DFT results

BaZn2Si in R-3m | r2SCAN+rVV10 | density of states within about 0.2 eV of the Fermi level: 0.563 states/eV per atom | mean Fermi velocity: 5.260 10⁵ m/s
PtRuMoW in Pmmm, no. 47 | MS2 | density of states within about 0.2 eV of the Fermi level: 0.551 states/eV per atom | mean Fermi velocity: 5.967 10⁵ m/s